DFT results

Formula, Space group, System, Method, Remark, Surface energy [J/m²]
TiNbSi4, Pmma, "(100) surface, 3.6 Å film", PET-MAD-S 1.6 (machine-learned potential), -, 1.74
NaScSi2O6, C2/c, "(001) surface, 7.7 Å film", DFT-LDA, doubtful: it includes the strain energy of another functional's geometry, 1.62
zincblende indium(III) antimonide, -, "(110) surface, 11.5 Å film", DFT-LDA, doubtful: it includes the strain energy of another functional's geometry, 0.55
CoNi3Si2, P2_1/m, "(010) surface, 7.3 Å film", GGA-PBE, doubtful: it includes the strain energy of another functional's geometry, 2.07